Calculated properties

| formula | symmetry | theory | bulk modulus B [GPa] |
|---|---|---|---|
| Zr3Pb | #63 | GGA-PBEsol | 106 |
| InGa3Sb4 | #160 | GGA-PBEsol | 48 |
| Sr3PCl3 | #221 | PET-OMat-S (machine-learned potential) | 34 |
| BaPb2Te3 | #164 | PET-OMAD-S (machine-learned potential) | 37 |
| Ce2TeH4 | #166 | GGA-PBEsol | 71 |
| Sr2RhAg | P4/mmm | HISS | 39 |
| Cu2CdGeSeS3 | #1 | GGA-PBEsol | 75 |
| Ga5NAs4 | #160 | PET-OMAD-S (machine-learned potential) | 74 |
| MgTiRu2 | #123 | GGA-PBEsol | 164 |
| TaNb5AsP5 | #44 | MACE-MPA-0 (machine-learned potential) | 203 |
| Na3VS3Se | #160 | MACE-MPA-0 (machine-learned potential) | 9 |
| Ag4Ti2S2Te3Se | #1 | r²SCAN | 35 |